Calculations on Hf2CSe MAX phase (biaxially strained by +2.4% in the (0001) plane, cell otherwise fixed) with SCAN yield a DOS within ~0.2 eV of EF of 0.172 states/eV per atom, an energy relative to the unstrained structure of 22.23 meV/atom and a mean biaxial stress (tension positive) of 9.001 GPa.

Calculations on LaCu2Ga2 (P4/nmm, no. 129) with r²SCAN-L yield a DOS within ~0.2 eV of EF of 0.613 states/eV per atom.

With PBEsol, we obtain for La2NiSnO6 (P4/mmm, no. 123) (at 4.5 gigapascals) a DOS within ~0.2 eV of EF of 0.158 states/eV per atom, a spin polarization ratio near the Fermi energy of 11.17 % and a maximum local spin moment of 0.420 μ_B.

Calculations on ZrSnSe2Te2 (P-3m1, no. 164) (fixed ZrPtSe2Te2 cell) with r²SCAN+rVV10 yield a DOS within ~0.2 eV of EF of 0.193 states/eV per atom.

With LDA, we obtain for Cu3In4Sn (P4mm) (remark: doubtful) a DOS within ~0.2 eV of EF of 0.350 states/eV per atom.

With r2SCAN, we obtain for V3Te4 (C2/m, no. 12) a DOS within ~0.2 eV of EF of 0.546 states/eV per atom, a spin polarization ratio near the Fermi energy of 16.92 % and a maximum local spin moment of 2.228 μ_B.

Calculations on YZnIn (P-6m2, no. 187) with AM05 yield a DOS within ~0.2 eV of EF of 0.612 states/eV per atom and a Fermi-surface average of vF of 5.241 10⁵ m/s.

With PBEsol, we obtain for Ru4CoAu4 (I4/mmm) (-3.6% biaxial strain in the (100) plane) a DOS within ~0.2 eV of EF of 1.143 states/eV per atom, a spin polarization ratio near the Fermi energy of -22.71 %, a maximum local spin moment of 1.848 μ_B, an energy relative to the unstrained structure of 37.72 meV/atom and a mean biaxial stress (tension positive) of -10.57 GPa.

Calculations on BaMgIn3 (I-4m2, no. 119) (+1.5% uniaxial strain parallel to [100]) with PBEsol yield a DOS within ~0.2 eV of EF of 0.332 states/eV per atom, an energy relative to the unstrained structure of 0.957 meV/atom and a uniaxial tensile stress (negative in compression) of 0.860 GPa.

Calculations on Ti5Se4 (I4/m) (at 5 GPa) with r²SCAN+SOC yield a DOS within ~0.2 eV of EF of 0.659 states/eV per atom.

With r²SCAN+SOC, we obtain for Lu4Pd5In (P4/mmm) (on the lattice of Sc4Pd5In) a DOS within ~0.2 eV of EF of 0.514 states/eV per atom.

With PBEsol+SOC, we obtain for Os3Ge (Pm-3m) a DOS within ~0.2 eV of EF of 1.543 states/eV per atom, a maximum local spin moment of 0.143 μ_B and a maximum absolute site-resolved orbital moment m_orb of 0.047 μ_B.

With PBEsol+SOC, we obtain for Co3NiCu2 (P4mm, no. 99) a DOS within ~0.2 eV of EF of 0.973 states/eV per atom, a maximum local spin moment of 1.604 μ_B and a maximum absolute site-resolved orbital moment m_orb of 0.079 μ_B.

With PBEsol, we obtain for CuCoAl (P-62m, no. 189) (fixed TiCoAl cell) a DOS within ~0.2 eV of EF of 0.824 states/eV per atom, a spin polarization ratio near the Fermi energy of -37.54 % and a maximum local spin moment of 0.590 μ_B.

Calculations on InGa2Se4 (P-42m, no. 111) (biaxially strained by -1.2% in the (100) plane) with BEEF-vdW yield a DOS within ~0.2 eV of EF of 0.348 states/eV per atom, an energy relative to the unstrained structure of 0.198 meV/atom and a mean biaxial stress (tension positive) of -0.115 GPa.

With r2SCAN, we obtain for FeTi2Ga2 (P4/mbm, no. 127) (biaxially strained by +3% in the (001) plane, cell otherwise fixed) (remark: doubtful) a DOS within ~0.2 eV of EF of 0.650 states/eV per atom, a spin polarization ratio near the Fermi energy of 10.63 %, a maximum local spin moment of 2.877 μ_B, an energy relative to the unstrained structure of 20.51 meV/atom and a mean biaxial stress (tension positive) of 7.166 GPa.

Calculations on Cu3SbTe4 (C2/m, no. 12) with r2SCAN yield a DOS within ~0.2 eV of EF of 0.393 states/eV per atom.

With HSE06, we obtain for PtTi4Al5 (P4/m) a DOS within ~0.2 eV of EF of 0.355 states/eV per atom.

Calculations on ScPt5Sb (P4/mmm, no. 123) (at 4.5 gigapascals) with r²SCAN+D3(BJ) yield a DOS within ~0.2 eV of EF of 0.140 states/eV per atom.

With v2-sregTM, we obtain for CaIr2In2 (I4/mmm, no. 139) a DOS within ~0.2 eV of EF of 0.440 states/eV per atom.

With r2SCAN, we obtain for Cu2CdSnSe4 (Pmm2, no. 25) ([001], [010] shear strain component = +3%) a DOS within ~0.2 eV of EF of 0.065 states/eV per atom, an energy relative to the unstrained structure of 1.989 meV/atom and a shear stress component of 0.866 GPa.

With PBEsol+SOC, we obtain for Fe2Pd3Ni3 (Pmmm, no. 47) a DOS within ~0.2 eV of EF of 0.808 states/eV per atom, a maximum local spin moment of 3.063 μ_B and a maximum absolute site-resolved orbital moment m_orb of 0.064 μ_B.

Calculations on TiZr2C2 (Immm, no. 71) (fixed HfZr2C2 cell) with r²SCAN+rVV10 yield a DOS within ~0.2 eV of EF of 0.527 states/eV per atom.

Calculations on CaNi2Sb2 (I4/mmm, no. 139) (fixed SrNi2Sb2 cell) with HSE06 yield a DOS within ~0.2 eV of EF of 0.327 states/eV per atom.